First-principles data

r2SCAN+rVV10 predicts that BeCd₈Te₉ [C222, #21] has a net magnetic moment μ of 0.00 μB per atom.

r2SCAN+rVV10 gives W₂Tl₆TeO₁₈ [P2₁, #4] a heat of formation of -1.33 eV atom⁻¹.

r2SCAN+rVV10 predicts that K2Ca3Co8Ge8 [I4/mmm] has a volume of 18.9 Å³ per atom.

r²SCAN gives yavapaiite-type BaHfP₂O₈ a D_calc of 4.70 g/cm3, a ΔE vs. competing phases of -15 meV/atom and a cohesive energy (E_coh) of 6.26 eV atom⁻¹.

r2SCANh gives SrBi12Sc10ZrO36 [P1] a volume of 13.9 Å³ per atom.

r2SCAN+rVV10 gives the (0001) NdSiC₆ surface [P6/mmm, #191] a WF of 3.27 eV.

r²SCAN predicts that Ga₄Zr₁₀Sc₂C₇Br [R3̄m, #166] has a heat of formation of -0.93 eV atom⁻¹.

r2SCAN+rVV10 predicts that the (201̄) HgRb₂I₂Cl₂ surface [P2₁/m, #11] has a specific surface energy of 0.19 J/m².

HSE06+D3 predicts that AlScTeS₂ [C2/m, #12] has a calculated lowest direct bandgap of 2.88 eV and a D_calc of 3.66 g/cm3.

HSE gives LiSr2TaN3F [Pbca] a calculated energy gap of 4.10 eV.

r²SCAN predicts that YSb₃S₄Br₄ [Pm, #6] has a heat of formation of -0.93 eV atom⁻¹.

r²SCAN gives TlMo(PO4)3 [R-3] a heat of formation of -2.03 eV atom⁻¹.